In incorporated on the Ga sublattice (In_Ga) in GaRu3Ti2 (P-3m1, No. 164) (1 in 6) was studied in PBEsol, where its DOS within ~0.4 eV of E_F equals 0.578 states/eV per atom.
Within TASK, Pb incorporated on the Zr sublattice (Pb_Zr) in ZrS3 (P21/m, No. 11) (1 in 8) is found to have a net spin magnetic moment per cell of 2 μ_B and a largest local magnetic moment (spin contribution) of 0.235 μ_B.
Within PBEsol, In3BN4 (P63mc, No. 186) is found to have a calculated E_LUMO − E_HOMO of 0.139 eV.
Within PBEsol, a neutral missing Cd atom (v_Cd) (site 2 of 2) in BiCd2YO6 (R3, No. 146) (30-atom cell) is found to have a net spin magnetic moment per cell of 1.994 μ_B and a largest local magnetic moment (spin contribution) of 0.372 μ_B.
Within MS-PBEl, PdSrSi2Ge (C2, No. 5) is found to have a DOS within ~0.4 eV of E_F of 0.321 states/eV per atom.
CuBSTe (I212121) was studied in r²SCAN, where its mean atomic volume equals 17.6 Å3/atom.
Bi incorporated on the Sb sublattice (Bi_Sb) in SnPt5Sb (P4/mmm, No. 123) (1 in 4) was studied in PET-OMat-S (machine-learned potential), where its ΔE_sub equals 0.97 eV.
A neutral missing Te atom (v_Te) in a sheet of Cu2TeCl6 (36-atom cell) was studied in PBEsol, where its net spin magnetic moment per cell equals 4 μ_B and its largest local magnetic moment (spin contribution) equals 0.366 μ_B.
LiBC2O4F2 (Cmcm) was studied in HSE06, where its length of lattice vector a equals 6.401 Å, its unit cell dimension b equals 11.72 Å and its unit-cell parameter c equals 6.438 Å.
The (11-20) surface plane of SnAlMn4C2 (P-6m2, No. 187) (7.3 Å film) was studied in PBEsol+DMFT (remark: not the ground state), where its calculated band gap equals 0.00 eV.
Within HSE06, the (001) surface plane of GaAg6Au5 (Immm, No. 71) (17.9 Å film) is found to have a DOS within ~0.2 eV of E_F of 0.221 states/eV per atom.
Within PBEsol, V3Nb3GeSi2 (P-62m, No. 189) is found to have a mean atomic volume of 14.7 Å3/atom.
Within PBEsol, the (11-20) surface of V2Fe (P-3m1) (8.1 Å film) is found to have a calculated band gap of 0.00 eV.
Within GAM, the (100) surface of U2Pd2Sn (P4/mbm) (3.7 Å film) (remark: doubtful) is found to have a workfunction of 3.63 eV.
Rb2PtH6 (Fm-3m) was studied in PBEsol, where its E_form equals -0.45 eV atom⁻¹.
Neutral As on the Fe site (As_Fe) in Fe2Cu2Sr3As4 (P-3m1, No. 164) (33-atom cell, from the pure elements) was studied in PET-OMat-S (machine-learned potential), where its defect formation energy equals 0.28 eV.